tetragonal Zn₂SnPbSb₄ in #82, at 6 GPa by DFT-PBEsol => lowest optical phonon frequency at Γ (imaginary shown as negative) 10.88 cm⁻¹
B-tantalum pentoxide in #15, (001) in-plane biaxial strain of -0.5% by AM05 => theoretical electronic band gap 3.17 eV [experimental value: unstrained Ta2O5 (phase not stated): band gap = 4.2 eV (300 K)]
tetragonal Pb₅S₄Te in #119 by HISS => theoretical minimum direct band gap 1.045 eV, hole conductivity effective mass (directional harmonic mean) 0.542 m₀
tetragonal WPt₃Zn₂ in #123 by rev-vdW-DF2 => near-Fermi-level density of states (DOS, window half-width ≈ 0.2 eV) 0.410 states/eV per atom
Cs2PbF6 in P-3m1, at 3 GPa by DFT-PBEsol (remark: without LO-TO splitting) => highest phonon wavenumber at q = 0 (without LO–TO splitting) 500 cm⁻¹
monoclinic AgAl₆ in #12 by DFT-PBEsol => near-Fermi-level density of states (DOS, window half-width ≈ 0.2 eV) 0.395 states/eV per atom
cubic Ba₂ZrMnO₆ in #225 by DFT-PBEsol (remark: not the ground state) => G_Hill 107.8 GPa, Hill Young's modulus EH 268.1 GPa, single-crystal elastic constant C11 324.2 GPa, single-crystal elastic constant C12 98.94 GPa, single-crystal elastic constant C44 104.8 GPa, maximum local spin moment 2.479 μB
cubic LiMgIrSn in #216 by DFT-HSE06 => cell volume per atom 16.1 A^3/atom
trigonal Nb₄CP₂N in #164 by vdW-DF3-opt2 => theoretical electronic band gap 0.00 eV
tetragonal ZrRu₄Zn₂Ge in #123 by PBEsol+DMFT => maximum dynamically screened moment of a d shell in the paramagnetic state 0.170 μB, maximum instantaneous local moment of a d shell 1.450 μB, mass enhancement factor 1.229
monoclinic Sn₂Si₃C₃ in #6, (100) in-plane biaxial strain of -0.5% by PET-MAD-S 1.6 (machine-learned potential) => lowest optical phonon frequency at Γ (imaginary shown as negative) 57.40 cm⁻¹
trigonal LaMnSbO₆ in #149, (101̄0) in-plane biaxial strain of -3% by DFT-PBEsol => lowest optical phonon frequency at Γ (imaginary shown as negative) 105.7 cm⁻¹
cubic HgHfF₆ in #225 by DFT-PBEsol => electron effective mass m* 0.68 m₀
tetragonal Fr₂ZnF₅ in #123 by DFT-HSE06 (remark: without LO-TO splitting) => highest phonon wavenumber at q = 0 (without LO–TO splitting) 467 cm⁻¹
trigonal Sc₃TiBi₂P₂ in #156 by DFT-PBEsol => bulk modulus K 88 GPa
TiTaGe in I4/mmm by vdW-DF-C09 (remark: doubtful: it includes the strain energy of another functional's geometry) => E_f -0.50 eV/atom
rhombohedral NaSrCaInBr₆ in #146 by DFT-r2SCAN => lowest optical phonon frequency at Γ (imaginary shown as negative) 40.23 cm⁻¹, average ε∞ 3.165, n∞ (orientational average) 1.779, ne − no -0.018
orthorhombic MnPt₂ in #71, in the VPt₂ lattice by DFT (LDA) => theoretical electronic band gap 0.00 eV
Al4SeS5 in P1 by AM05 => E_f -0.93 eV/atom
orthorhombic ZrSSe in #31 by rVV10 => lowest optical phonon frequency at Γ (imaginary shown as negative) 17.98 cm⁻¹
Ta2Pb in Cmcm by DFT-HSE06 => cell volume per atom 19.5 A^3/atom
tetragonal BaCaTe₂ in #123 by DFT-PBEsol => E_f -1.64 eV/atom
Cd4Cu4As3P in I4mm by DFT-HSE06 => E_f -0.08 eV/atom
AgTaF6 in R-3m by DFT-PBEsol => lowest optical phonon frequency at Γ (imaginary shown as negative) -36.46 cm⁻¹, average ε∞ 2.671, n∞ (orientational average) 1.634, ne − no 0.003
rhombohedral WSSe in #160, (0001) in-plane biaxial strain of +0.5% by GFN1-xTB (tight binding) (remark: doubtful: it relaxed to a cell whose proportions differ from the given one's by over 8%) => lowest optical phonon frequency at Γ (imaginary shown as negative) 213.2 cm⁻¹
InPd in P63/mmc by DFT-r2SCAN => lowest optical phonon frequency at Γ (imaginary shown as negative) 122.1 cm⁻¹
hexagonal Mg₄IrAuIn₂ in #187 by r2SCAN+rVV10 => cell volume per atom 19.8 A^3/atom
Ga2NSb in Pmc21, +2.4% uniaxial strain along [100], other dimensions held by DFT-PBEsol (remark: without LO-TO splitting) => highest phonon wavenumber at q = 0 (without LO–TO splitting) 552 cm⁻¹
cubic Au₃VTe₄ in #215 by DFT-PBEsol => cell volume per atom 29.2 A^3/atom
cubic CoAl₂ in #225, in the PtAl₂ lattice by DFT-r2SCAN => magnetic moment per atom 0.00 μB per atom
orthorhombic Zr₂TaNbGe₂ in #71, (001) in-plane biaxial strain of +3% by DFT-PBEsol => theoretical electronic band gap 0.00 eV
monoclinic Ag₃In₂I₅ in #12 by DFT-PBEsol => isotropic aggregate VS 1.163 km/s, elastic Debye temperature θD 124.5 K